Calculated properties

crystal & space group & system & functional & remark & result \\
\hline
2H-silver cobalt oxide(10$\bar{1}$1) & - & half a plane of Co termination above O, from the bulk band edges & DFT-HSE06 & - & electron affinity 2.90 eV \\
clinopyroxene NaMnGe$_{2}$O$_{6}$(110) & - & O termination above MnO & r2SCAN+U & - & moment within spheres of topmost atoms (Mn) 3.25 μB \\
hexagonal gallium(III) phosphide & - & Ga self-interstitial & r2SCAN with HSE06 band edges & further charges may be stable & transition level above valence band (+1/0) 2.14 eV; transition level below conduction band (+1/0) 0.02 eV \\
Be$_{2}$GeSiP$_{4}$ & No. 82 & neutral vacancy on the Si sublattice, at the Si-rich extreme & DFT-r2SCAN & ends as P on Si's site beside a vacancy of P & change of net moment 0.0 μB \\